Simulation summary

compound & symmetry & case & method & remark & result \\
\hline
La$_4$Zn$_2$In & R$\bar{3}$m, rhombohedral & - & PET-MAD-S 1.6 (machine-learned potential) & without LO-TO splitting & highest optical phonon frequency at Γ 138 cm^-1 \\
CsPrCdSe3 & Cmcm & -3% biaxial strain in the (001) plane & DFT (PBEsol) & - & net spin moment 0.33 Bohr magnetons per atom \\
Pd3Au2Al & Cmmm & - & DFT (PBEsol) & - & V/N 15.2 Å^3/atom \\
BaMnNiP2 & I-4m2 & - & M06-SX & - & mean density of states in a window of roughly ±0.2 eV centred on E$_F$ 0.203 states/eV per atom \\